Calculated properties

At the HSE level, a neutral Pt monovacancy (site 2 of 4) in Pt9Pd2Sb [P4/mmm] (24 atoms per supercell, pure elements as reference) (remark: doubtful: it includes the strain energy of another functional's geometry) shows an energy of formation of 1.01 eV.

At the SevenNet-0 (machine-learned potential) level, the neutral C interstitial in Y2PtGa8 [P4/mmm] (44 atoms per supercell, pure elements as reference) shows an energy of formation of 1.54 eV.

At the AM05 level, a neutral La interstitial in LaYGa2Al2 [P-3m1] (24-atom cell, from the pure elements) (remark: doubtful: it includes the strain energy of another functional's geometry) shows an energy of formation of 1.27 eV.

According to HSE, a neutral Zr vacancy (site 4 of 5) in Mg3HfZr12 [P4/mmm] (32-atom cell, from the pure elements) (remark: doubtful: it includes the strain energy of another functional's geometry) has an energy of formation of 2.53 eV.

According to HSE, a neutral B vacancy in Co8NiB2Si4 [I-42m] (30-atom cell, from the pure elements) (remark: doubtful: it includes the strain energy of another functional's geometry) has an energy of formation of 1.92 eV.

At the r²SCAN+SOC level, a neutral Ba interstitial in K2BaTa3O9 [P-3m1] (30-atom cell, from the pure elements) shows an energy of formation of 4.93 eV.

At the r²SCAN level, a neutral Cu monovacancy in SrCu2Al3 [Cmcm] (24 atoms per supercell, pure elements as reference) shows an energy of formation of 1.56 eV.

According to r²SCAN+D3(BJ)-ATM+SOC, a neutral Si monovacancy (site 3 of 3) in NbSi7C8 [P-4m2] (64 atoms per supercell, pure elements as reference) has an energy of formation of 4.59 eV.